Calculations on Ta3TeI7 (No. 186) with HISS+SOC yield an electron effective mass m* of 1.01 m₀.
With PBEsol, we obtain for LaBi2Sc3O9 (No. 8) an electron effective mass m* of 0.92 m₀.
With PBEsol, we obtain for RbCdInI4Br2 (No. 5) an electron effective mass m* of 0.51 m₀.
With PBEsol, we obtain for K2SBr5Cl (No. 107) an electron effective mass m* of 0.32 m₀.
Calculations on Na5Cl4Br (No. 12) with r2SCAN+D3(BJ) yield an electron effective mass m* of 0.39 m₀.
With HSE12, we obtain for SrO3 (No. 41) an electron effective mass m* of 1.03 m₀.
Calculations on Zn5TeS2Se2 (No. 1) with optPBE-vdW yield an electron effective mass m* of 0.11 m₀.
Calculations on AgAuB2O4 (C2) with r2SCAN+D3(BJ) yield an electron effective mass m* of 0.79 m₀.